Task: estimate the PBEsol + SOC + Landauer transport result for H at the Σ3 STGB (boundary plane (111), tilt axis [11̄0]) in bcc W (interstitially segregated, 2.87 solute atoms per square nanometre) (remark: the same calculation in r2SCAN missed its lab check on pure metals' clean boundaries; may not be converged).
Answer: change in specific resistance relative to the clean grain boundary 0.050 fΩ m², resistance-area product 1.50 fΩ m², electron reflection coefficient R (mean) 54.2 % and Landauer conductance divided by cross-sectional area 0.3621 ×10¹⁵ S/m²

Task: estimate the PBEsol + Landauer transport result for Ta at the Σ5 (001) twist grain boundary in fcc Ir (substituting for Ir, 1.35 solute atoms per nm²) (remark: the same calculation in r2SCAN missed its lab check on pure metals' clean boundaries; may not be converged).
Answer: change in specific resistance relative to the clean grain boundary 0.070 fΩ m², resistance-area product 0.671 fΩ m², electron reflection coefficient R (mean) 57.8 % and Landauer conductance divided by cross-sectional area 0.8617 ×10¹⁵ S/m²

Task: estimate the PBEsol + Landauer transport result for Mg at the Σ7 (0001) twist grain boundary in hcp Ru (substituting for Ru, 0.75 solute atoms per nm²) (remark: the same calculation in r2SCAN missed its lab check on pure metals' clean boundaries; may not be converged).
Answer: change in specific resistance relative to the clean grain boundary 0.054 fΩ m², resistance-area product 0.679 fΩ m², electron reflection coefficient R (mean) 53.2 % and Landauer conductance divided by cross-sectional area 0.7838 ×10¹⁵ S/m²